Calculated properties

Q: What does HSE12s give for a neutral missing titanium atom (VTi) in Sr3Ti2AlO9 (P-3m1, #164) (45 atoms per supercell)?
A: The density of states N(E) averaged over approximately EF ± 0.4 eV is 0.458 states/eV per atom.

Q: What does rev-vdW-DF2 give for sulfur-site bromine (BrS) in AgSO4 (P-1, #2) (substitution level 1/6)?
A: The density of states N(E) averaged over approximately EF ± 0.4 eV is 0.324 states/eV per atom.

Q: What does r2SCAN give for Ca4Pt8Al5GaSi2 (Cmm2, #35) (far configuration)?
A: The density of states N(E) averaged over approximately EF ± 0.4 eV is 0.441 states/eV per atom and the E_int of the pair (< 0 for attraction) is 0.002 eV.

Task: estimate the PBEsol result for NbPtCu4 (F-43m, #216) (remark: doubtful: the average over energy may be far from the value at the Fermi level itself, and can even change the other way).
Answer: density of states N(E) averaged over approximately EF ± 0.4 eV 0.488 states/eV per atom

Q: What does r2SCAN+SOC give for a neutral missing arsenic atom (VAs) in Pa3As4 (I-43d, #220) (28 atoms per supercell)?
A: The density of states N(E) averaged over approximately EF ± 0.4 eV is 1.973 states/eV per atom.

Q: What does HSE06 give for a neutral missing carbon atom (VC) (site 3 of 5) in NbWSi3C5 (P3m1, #156) (40 atoms per supercell)?
A: The density of states N(E) averaged over approximately EF ± 0.4 eV is 0.258 states/eV per atom.

Q: What does PBEsol give for a neutral missing titanium atom (VTi) in TiNi9Sb2 (P4/mmm, #123) (48 atoms per supercell) (remark: doubtful: the average over energy may be far from the value at the Fermi level itself, and can even change the other way)?
A: The density of states N(E) averaged over approximately EF ± 0.4 eV is 0.699 states/eV per atom.

Q: What does r2SCAN+SOC give for copper-site silver (AgCu) (next to 8 Al, 1 Cu and 5 Ir) in Ir2Ni3Cu3Al8 (P4mm, #99) (substitution level 1/6)?
A: The density of states N(E) averaged over approximately EF ± 0.4 eV is 0.332 states/eV per atom.

Q: What does r2SCAN give for Au4In2SnSb (I4/mmm, #139)?
A: The density of states N(E) averaged over approximately EF ± 0.4 eV is 0.384 states/eV per atom.

Q: What does HSE06 give for RuNi3Si4 (R3)?
A: The density of states N(E) averaged over approximately EF ± 0.4 eV is 0.215 states/eV per atom.

Task: estimate the r2SCAN+rVV10 result for MgZr6Al (P4/mmm, #123).
Answer: density of states N(E) averaged over approximately EF ± 0.4 eV 0.873 states/eV per atom

Q: What does HSE06 give for LaPdAl11 (P-1, #2)?
A: The density of states N(E) averaged over approximately EF ± 0.4 eV is 0.365 states/eV per atom.

Q: What does LDA give for a neutral titanium-on-silicon antisite (TiSi) in TiNi2Si2 (I4/mmm, #139) (25 atoms per supercell)?
A: The density of states N(E) averaged over approximately EF ± 0.4 eV is 0.703 states/eV per atom.

Task: estimate the r2SCAN result for LaPdGa (P31m, #157).
Answer: density of states N(E) averaged over approximately EF ± 0.4 eV 0.586 states/eV per atom

Q: What does LDA give for strontium on a lattice site (SrTi) in hexagonal close-packed Ti (5.56% Sr-doped)?
A: The density of states N(E) averaged over approximately EF ± 0.4 eV is 1.377 states/eV per atom.

Task: estimate the PBEsol result for tellurium-site sulfur (STe) (site 1 of 3) in Sc4SiTe3 (P2/c, #13) (substitution level 1/12).
Answer: density of states N(E) averaged over approximately EF ± 0.4 eV 0.442 states/eV per atom

Task: estimate the r2SCAN result for copper-site cadmium (CdCu) in Hf6PdCu (C2/m, #12) (substitution level 1/4).
Answer: density of states N(E) averaged over approximately EF ± 0.4 eV 0.846 states/eV per atom

Task: estimate the rev-vdW-DF2 result for tungsten-site platinum (PtW) in WAs2 (C2/m, #12) (8.33% Pt-doped).
Answer: density of states N(E) averaged over approximately EF ± 0.4 eV 0.399 states/eV per atom

Q: What does r2SCAN+rVV10 give for a neutral Ge vacancy (9-fold site) in Hf2TiNi4Ge4 (Immm) (33-atom cell)?
A: The density of states N(E) averaged over approximately EF ± 0.4 eV is 0.408 states/eV per atom.

Task: estimate the HSE06 result for a neutral missing scandium atom (VSc) (site 3 of 3) in Sc5AuAl4 (P4/mmm, #123) (40 atoms per supercell).
Answer: density of states N(E) averaged over approximately EF ± 0.4 eV 0.400 states/eV per atom

Q: What does r2SCAN give for titanium-site copper (CuTi) in Heusler TiCo2Al (Fm-3m, #225) (25% Cu-doped)?
A: The density of states N(E) averaged over approximately EF ± 0.4 eV is 0.543 states/eV per atom, the degree of spin polarisation around EF is 13.85 % and the maximum local spin moment is 0.894 μ_B.

Task: estimate the LDA result for Hf6Ir5Rh (P-1).
Answer: density of states N(E) averaged over approximately EF ± 0.4 eV 0.470 states/eV per atom

Task: estimate the r2SCAN+SOC result for a neutral hydrogen interstitial defect (H_i) in Mg4Pt2Ag (R-3m, #166) (28 atoms per supercell).
Answer: density of states N(E) averaged over approximately EF ± 0.4 eV 0.311 states/eV per atom

Q: What does r2SCAN give for Nb2TiVS5O3 (Cm, #8)?
A: The density of states N(E) averaged over approximately EF ± 0.4 eV is 0.278 states/eV per atom, the degree of spin polarisation around EF is 49.46 % and the maximum local spin moment is 1.524 μ_B.